First-principles data

compound	case	method	remark	result
clean TiN(100) surface	Si atom (in SiH3; bonded to 3 H, and to N of the surface) of the adsorbed product of the step Si2H6 → SiH3* + SiH3*, coverage 0.86 per nm²	r2SCAN+rVV10	the product may have lower forms	shortest Si–H bond 1.48 Å; longest Si–H bond 1.54 Å; distance from adsorbate Si to the bonded surface N atom 1.72 Å; height relative to the topmost heavy atom of the surface before adsorption 1.8 Å
bare Al(111)	Si atom (in SiH2; bonded to 2 H, and to 3 Al of the surface) of the adsorbed product of the step SiH2Cl* → SiH2* + Cl* (earlier: SiH2Cl2 dissociates at its bond to Cl), coverage 0.91 per nm²	r2SCAN+rVV10	the product may have lower forms	shortest Si–H bond 1.49 Å; longest Si–H bond 1.57 Å; min. Si-Al bond length (to surface) 2.47 Å; longest adsorbate–surface Si–Al bond 2.71 Å; height relative to the topmost heavy atom of the surface before adsorption 1.9 Å